Calculated properties

formula & case & functional & remark & initial-state O 1s core-level binding energy shift relative to the O average in the defect-free film [eV] & initial-state oxygen 1s core-electron binding energy minus that of the same atom without the defect [eV] \\
\hline
amorphous InGaZnO4 of low density (4.75 g/cm³) & O atom (bonded to 2 In and 2 Zn; 3.41 Å from the defect) at an O vacancy (charge +2; the missing O was bonded to 3 In; nearest metals In at 2.2 Å, In at 2.3 Å, In at 2.6 Å, Ga at 3.3 Å and Zn at 3.7 Å) & DFT (r2SCAN) & not checked against measurements; a learned potential made the glass; includes a lasting rearrangement of the glass; without the cell's charged background, about 0.2 eV higher per unit of positive charge; with the core hole its sign may differ & 0.18 & 0.29 \\